a collision-limit estimate on ωB97M-V//PBE0-D3(BJ) predicts that the gas-phase reaction NbCl5(NH3) → NbCl5 + NH3 (remark: not checked against measurements) has a common logarithm of an upper bound on the high-pressure-limit rate constant in s⁻¹ at 200 °C of 4.2, a common logarithm of an upper bound on the high-pressure-limit rate constant in s⁻¹ at 300 °C of 6.2 and a common logarithm of an upper bound on the high-pressure-limit rate constant in s⁻¹ at 400 °C of 7.6.
a collision-limit estimate on CCSD(T)//PBE0-D3(BJ) gives the gas-phase reaction Sn(OEt)2 → Sn(OEt) + OEt (remark: not checked against measurements) a common logarithm of an upper bound on the high-pressure-limit rate constant in s⁻¹ at 200 °C of -18.7, a common logarithm of an upper bound on the high-pressure-limit rate constant in s⁻¹ at 300 °C of -12.0 and a common logarithm of an upper bound on the high-pressure-limit rate constant in s⁻¹ at 400 °C of -7.2.
a collision-limit estimate on r²SCAN-D4//PBE0-D3(BJ) gives the gas-phase reaction Si(allyl)H3 → SiH3 + allyl (remark: not checked against measurements) a common logarithm of an upper bound on the high-pressure-limit rate constant in s⁻¹ at 200 °C of -11.1, a common logarithm of an upper bound on the high-pressure-limit rate constant in s⁻¹ at 300 °C of -6.1 and a common logarithm of an upper bound on the high-pressure-limit rate constant in s⁻¹ at 400 °C of -2.5.
a collision-limit estimate on ωB97M(2)//PBE0-D3(BJ) predicts that the gas-phase reaction VCl3(hmds) → VCl3 + hmds (hmds: bis(trimethylsilyl)amido) (remark: not checked against measurements) has a common logarithm of an upper bound on the high-pressure-limit rate constant in s⁻¹ at 200 °C of -17.1, a common logarithm of an upper bound on the high-pressure-limit rate constant in s⁻¹ at 300 °C of -10.5 and a common logarithm of an upper bound on the high-pressure-limit rate constant in s⁻¹ at 400 °C of -5.8.
a collision-limit estimate on ωB97M(2)//PBE0-D3(BJ) gives the gas-phase reaction Co(allyl)(CO)3 → Co(allyl)(CO)2 + CO (remark: not checked against measurements) a common logarithm of an upper bound on the high-pressure-limit rate constant in s⁻¹ at 200 °C of 0.8, a common logarithm of an upper bound on the high-pressure-limit rate constant in s⁻¹ at 300 °C of 3.8 and a common logarithm of an upper bound on the high-pressure-limit rate constant in s⁻¹ at 400 °C of 5.9.
a collision-limit estimate on ωB97M-V//PBE0-D3(BJ) gives the gas-phase reaction Ti(iPr)4 → Ti(iPr)3 + iPr (remark: not checked against measurements) a common logarithm of an upper bound on the high-pressure-limit rate constant in s⁻¹ at 200 °C of -5.5, a common logarithm of an upper bound on the high-pressure-limit rate constant in s⁻¹ at 300 °C of -1.1 and a common logarithm of an upper bound on the high-pressure-limit rate constant in s⁻¹ at 400 °C of 2.0.
a collision-limit estimate on ωB97M(2)//PBE0-D3(BJ) gives the gas-phase reaction GaHBr2 → GaHBr + Br (remark: not checked against measurements) a common logarithm of an upper bound on the high-pressure-limit rate constant in s⁻¹ at 200 °C of -23.5, a common logarithm of an upper bound on the high-pressure-limit rate constant in s⁻¹ at 300 °C of -16.5 and a common logarithm of an upper bound on the high-pressure-limit rate constant in s⁻¹ at 400 °C of -11.6.
a collision-limit estimate on PBE0-D3(BJ) predicts that the gas-phase reaction SnH3(NEtMe) → SnH3 + NEtMe (remark: not checked against measurements) has a common logarithm of an upper bound on the high-pressure-limit rate constant in s⁻¹ at 200 °C of -7.2, a common logarithm of an upper bound on the high-pressure-limit rate constant in s⁻¹ at 300 °C of -2.8 and a common logarithm of an upper bound on the high-pressure-limit rate constant in s⁻¹ at 400 °C of 0.4.
a collision-limit estimate on CCSD(T)//PBE0-D3(BJ) predicts that the gas-phase reaction Cu(MeCp)2 → Cu(MeCp) + MeCp (remark: not checked against measurements; a large T1 diagnostic) has a common logarithm of an upper bound on the high-pressure-limit rate constant in s⁻¹ at 200 °C of -4.2, a common logarithm of an upper bound on the high-pressure-limit rate constant in s⁻¹ at 300 °C of -0.1 and a common logarithm of an upper bound on the high-pressure-limit rate constant in s⁻¹ at 400 °C of 2.8.
a collision-limit estimate on ωB97M-V//PBE0-D3(BJ) gives the gas-phase reaction AlI2 → AlI + I (remark: not checked against measurements) a common logarithm of an upper bound on the high-pressure-limit rate constant in s⁻¹ at 200 °C of -0.1, a common logarithm of an upper bound on the high-pressure-limit rate constant in s⁻¹ at 300 °C of 2.6 and a common logarithm of an upper bound on the high-pressure-limit rate constant in s⁻¹ at 400 °C of 4.4.
a collision-limit estimate on ωB97M(2)//PBE0-D3(BJ) gives the gas-phase reaction HfCl2(OH)2 → HfCl(OH)2 + Cl (remark: not checked against measurements) a common logarithm of an upper bound on the high-pressure-limit rate constant in s⁻¹ at 200 °C of -39.5, a common logarithm of an upper bound on the high-pressure-limit rate constant in s⁻¹ at 300 °C of -29.7 and a common logarithm of an upper bound on the high-pressure-limit rate constant in s⁻¹ at 400 °C of -22.9.
a collision-limit estimate on ωB97M-V//PBE0-D3(BJ) gives the gas-phase reaction AlH2(SH) → AlH2 + SH (remark: not checked against measurements) a common logarithm of an upper bound on the high-pressure-limit rate constant in s⁻¹ at 200 °C of -28.1, a common logarithm of an upper bound on the high-pressure-limit rate constant in s⁻¹ at 300 °C of -20.2 and a common logarithm of an upper bound on the high-pressure-limit rate constant in s⁻¹ at 400 °C of -14.7.
a collision-limit estimate on r²SCAN-D4//PBE0-D3(BJ) predicts that the gas-phase reaction BCl2(acac) → BCl2 + acac (acac: acetylacetonato) (remark: not checked against measurements) has a common logarithm of an upper bound on the high-pressure-limit rate constant in s⁻¹ at 200 °C of -37.9, a common logarithm of an upper bound on the high-pressure-limit rate constant in s⁻¹ at 300 °C of -27.6 and a common logarithm of an upper bound on the high-pressure-limit rate constant in s⁻¹ at 400 °C of -20.4.
a collision-limit estimate on ωB97M-V//PBE0-D3(BJ) predicts that the gas-phase reaction SeHEt → SeH + Et (remark: not checked against measurements) has a common logarithm of an upper bound on the high-pressure-limit rate constant in s⁻¹ at 200 °C of -10.2, a common logarithm of an upper bound on the high-pressure-limit rate constant in s⁻¹ at 300 °C of -5.3 and a common logarithm of an upper bound on the high-pressure-limit rate constant in s⁻¹ at 400 °C of -1.9.
a collision-limit estimate on r²SCAN-D4//PBE0-D3(BJ) gives the gas-phase reaction SiBr → Si + Br (remark: not checked against measurements) a common logarithm of an upper bound on the high-pressure-limit rate constant in s⁻¹ at 200 °C of -26.0, a common logarithm of an upper bound on the high-pressure-limit rate constant in s⁻¹ at 300 °C of -18.9 and a common logarithm of an upper bound on the high-pressure-limit rate constant in s⁻¹ at 400 °C of -13.9.
a collision-limit estimate on ωB97M-V//PBE0-D3(BJ) predicts that the gas-phase reaction Hf(NMe2)3(O2CH) → Hf(NMe2)3 + O2CH (remark: not checked against measurements; the functionals disagree widely) has a common logarithm of an upper bound on the high-pressure-limit rate constant in s⁻¹ at 200 °C of -44.5, a common logarithm of an upper bound on the high-pressure-limit rate constant in s⁻¹ at 300 °C of -33.4 and a common logarithm of an upper bound on the high-pressure-limit rate constant in s⁻¹ at 400 °C of -25.5.
a collision-limit estimate on ωB97M(2)//PBE0-D3(BJ) predicts that the gas-phase reaction GeF4(NMe3) → GeF4 + NMe3 (remark: not checked against measurements) has a common logarithm of an upper bound on the high-pressure-limit rate constant in s⁻¹ at 200 °C of 8.4, a common logarithm of an upper bound on the high-pressure-limit rate constant in s⁻¹ at 300 °C of 10.1 and a common logarithm of an upper bound on the high-pressure-limit rate constant in s⁻¹ at 400 °C of 11.3.
a collision-limit estimate on CCSD(T)//PBE0-D3(BJ) gives the gas-phase reaction Hf(OMe)4(NMe3) → Hf(OMe)4 + NMe3 (remark: not checked against measurements) a common logarithm of an upper bound on the high-pressure-limit rate constant in s⁻¹ at 200 °C of 9.8, a common logarithm of an upper bound on the high-pressure-limit rate constant in s⁻¹ at 300 °C of 11.3 and a common logarithm of an upper bound on the high-pressure-limit rate constant in s⁻¹ at 400 °C of 12.3.
a collision-limit estimate on CCSD(T)//PBE0-D3(BJ) gives the gas-phase reaction MoOF3 → MoOF2 + F (remark: not checked against measurements) a common logarithm of an upper bound on the high-pressure-limit rate constant in s⁻¹ at 200 °C of -32.0, a common logarithm of an upper bound on the high-pressure-limit rate constant in s⁻¹ at 300 °C of -23.5 and a common logarithm of an upper bound on the high-pressure-limit rate constant in s⁻¹ at 400 °C of -17.5.
a collision-limit estimate on ωB97M-V//PBE0-D3(BJ) gives the gas-phase reaction IrF6 → IrF5 + F (remark: not checked against measurements) a common logarithm of an upper bound on the high-pressure-limit rate constant in s⁻¹ at 200 °C of -12.4, a common logarithm of an upper bound on the high-pressure-limit rate constant in s⁻¹ at 300 °C of -7.0 and a common logarithm of an upper bound on the high-pressure-limit rate constant in s⁻¹ at 400 °C of -3.2.
a collision-limit estimate on r²SCAN-D4//PBE0-D3(BJ) predicts that the gas-phase reaction In(SiMe3)3 → In(SiMe3)2 + SiMe3 (remark: not checked against measurements) has a common logarithm of an upper bound on the high-pressure-limit rate constant in s⁻¹ at 200 °C of -5.8, a common logarithm of an upper bound on the high-pressure-limit rate constant in s⁻¹ at 300 °C of -1.3 and a common logarithm of an upper bound on the high-pressure-limit rate constant in s⁻¹ at 400 °C of 1.8.
a collision-limit estimate on PBE0-D3(BJ) predicts that the gas-phase reaction HfCl4 → HfCl3 + Cl (remark: not checked against measurements) has a common logarithm of an upper bound on the high-pressure-limit rate constant in s⁻¹ at 200 °C of -37.8, a common logarithm of an upper bound on the high-pressure-limit rate constant in s⁻¹ at 300 °C of -28.2 and a common logarithm of an upper bound on the high-pressure-limit rate constant in s⁻¹ at 400 °C of -21.5.
a collision-limit estimate on r²SCAN-D4//PBE0-D3(BJ) predicts that the gas-phase reaction BiH2(NHMe) → BiH2 + NHMe (remark: not checked against measurements) has a common logarithm of an upper bound on the high-pressure-limit rate constant in s⁻¹ at 200 °C of -0.5, a common logarithm of an upper bound on the high-pressure-limit rate constant in s⁻¹ at 300 °C of 2.8 and a common logarithm of an upper bound on the high-pressure-limit rate constant in s⁻¹ at 400 °C of 5.0.
a collision-limit estimate on PBE0-D3(BJ) gives the gas-phase reaction SbMe2(tBu) → SbMe2 + tBu (remark: not checked against measurements) a common logarithm of an upper bound on the high-pressure-limit rate constant in s⁻¹ at 200 °C of -2.1, a common logarithm of an upper bound on the high-pressure-limit rate constant in s⁻¹ at 300 °C of 1.7 and a common logarithm of an upper bound on the high-pressure-limit rate constant in s⁻¹ at 400 °C of 4.4.
a collision-limit estimate on ωB97M(2)//PBE0-D3(BJ) gives the gas-phase reaction SiMe3Br → SiMe3 + Br (remark: not checked against measurements) a common logarithm of an upper bound on the high-pressure-limit rate constant in s⁻¹ at 200 °C of -29.9, a common logarithm of an upper bound on the high-pressure-limit rate constant in s⁻¹ at 300 °C of -21.8 and a common logarithm of an upper bound on the high-pressure-limit rate constant in s⁻¹ at 400 °C of -16.0.
a collision-limit estimate on r²SCAN-D4//PBE0-D3(BJ) gives the gas-phase reaction Ta(NH2)5 → Ta(NH2)4 + NH2 (remark: not checked against measurements) a common logarithm of an upper bound on the high-pressure-limit rate constant in s⁻¹ at 200 °C of -19.3, a common logarithm of an upper bound on the high-pressure-limit rate constant in s⁻¹ at 300 °C of -12.8 and a common logarithm of an upper bound on the high-pressure-limit rate constant in s⁻¹ at 400 °C of -8.2.
a collision-limit estimate on CCSD(T)//PBE0-D3(BJ) predicts that the gas-phase reaction SiMe3(OtBu) → SiMe3 + OtBu (remark: not checked against measurements) has a common logarithm of an upper bound on the high-pressure-limit rate constant in s⁻¹ at 200 °C of -35.2, a common logarithm of an upper bound on the high-pressure-limit rate constant in s⁻¹ at 300 °C of -25.6 and a common logarithm of an upper bound on the high-pressure-limit rate constant in s⁻¹ at 400 °C of -18.9.
a collision-limit estimate on ωB97M(2)//PBE0-D3(BJ) predicts that the gas-phase reaction TaCl4(OSiMe3) → TaCl4 + OSiMe3 (remark: not checked against measurements) has a common logarithm of an upper bound on the high-pressure-limit rate constant in s⁻¹ at 200 °C of -33.0, a common logarithm of an upper bound on the high-pressure-limit rate constant in s⁻¹ at 300 °C of -23.8 and a common logarithm of an upper bound on the high-pressure-limit rate constant in s⁻¹ at 400 °C of -17.3.
a collision-limit estimate on CCSD(T)//PBE0-D3(BJ) gives the gas-phase reaction AlCl3(NMe3) → AlCl3 + NMe3 (remark: not checked against measurements) a common logarithm of an upper bound on the high-pressure-limit rate constant in s⁻¹ at 200 °C of -1.5, a common logarithm of an upper bound on the high-pressure-limit rate constant in s⁻¹ at 300 °C of 2.1 and a common logarithm of an upper bound on the high-pressure-limit rate constant in s⁻¹ at 400 °C of 4.5.
a collision-limit estimate on r²SCAN-D4//PBE0-D3(BJ) gives the gas-phase reaction [Ti(CF3)4]2 → 2 Ti(CF3)4 (remark: not checked against measurements; the functionals disagree widely; a species has a lower, rearranged form) a common logarithm of an upper bound on the high-pressure-limit rate constant in s⁻¹ at 200 °C of 1.7, a common logarithm of an upper bound on the high-pressure-limit rate constant in s⁻¹ at 300 °C of 5.2 and a common logarithm of an upper bound on the high-pressure-limit rate constant in s⁻¹ at 400 °C of 7.6.
a collision-limit estimate on ωB97M-V//PBE0-D3(BJ) predicts that the gas-phase reaction Ti(NMe2)3(OtBu) → Ti(NMe2)2(OtBu) + NMe2 (remark: not checked against measurements; unsure, as CCSD(T) disagrees) has a common logarithm of an upper bound on the high-pressure-limit rate constant in s⁻¹ at 200 °C of -13.7, a common logarithm of an upper bound on the high-pressure-limit rate constant in s⁻¹ at 300 °C of -7.8 and a common logarithm of an upper bound on the high-pressure-limit rate constant in s⁻¹ at 400 °C of -3.7.
a collision-limit estimate on ωB97M(2)//PBE0-D3(BJ) predicts that the gas-phase reaction P(iPr)3 → P(iPr)2 + iPr (remark: not checked against measurements) has a common logarithm of an upper bound on the high-pressure-limit rate constant in s⁻¹ at 200 °C of -10.4, a common logarithm of an upper bound on the high-pressure-limit rate constant in s⁻¹ at 300 °C of -5.0 and a common logarithm of an upper bound on the high-pressure-limit rate constant in s⁻¹ at 400 °C of -1.2.